Calculated properties

With r²SCAN, we obtain for S segregant at the Σ11 (332)[1-10] STGB in fcc Cu (most open Cu substitutional site, solute coverage 1/1.20 nm⁻²) (remark: this method missed its lab check) a segregation energy from a substitutional site in bulk Cu (negative if bound) of -0.54 eV.